- hydroxylated α-cristobalite SiO$_{2}$(101) (single silanols, 4.9 OH/nm²), reaction O-SiH(NMe2)2* + MeOH → O-SiH(NMe2)(OMe)* + HNMe2 (co-reactant's ligand exchange; following O-H* + SiH(NMe2)3 → O-SiH(NMe2)2* + HNMe2; the grafted Si is bonded to one O of the surface), cell area 1.63 nm²: r2SCAN+rVV10 highest occupied level of the slab (before the step, relative to vacuum) -5.45 eV, lowest unoccupied level of the slab (before the step, relative to vacuum) -1.02 eV, highest occupied level of the slab (after the step, with any gaseous product gone, relative to vacuum) -5.67 eV, lowest unoccupied level of the slab (after the step, with any gaseous product gone, relative to vacuum) -1.05 eV